Computed values

crystal & symmetry & system & functional & remark & result \\
\hline
D022 Pd$_3$V & I4/mmm, tetragonal & substitutional In impurity at the Pd site (site 2 of 2), 1 in 24 & DFT (PBEsol) & doubtful & net spin magnetization integrated over the cell 5.401 μ_B \\
RuCs$_2$Cl$_2$Br$_4$ & I4/mmm, tetragonal & neutral Ru monovacancy, 36-atom cell & HISS & - & net spin magnetization integrated over the cell 6 μ_B; maximum local spin moment 1.653 μ_B \\